Computed values

Within r²SCAN+rVV10, C4H7LiO2 [P21/c] is found to have a conduction-band effective mass of 3.40 m_e.

SrBr2·6H2O [P321] was studied in r²SCAN+rVV10, where its conduction-band effective mass equals 0.43 m_e.

Within r2SCAN, Mg2CrN3 [Cmc21] is found to have a conduction-band effective mass of 1.80 m_e.

KAmAsS4 [P21/m] was studied in r²SCAN+rVV10, where its conduction-band effective mass equals 1.50 m_e.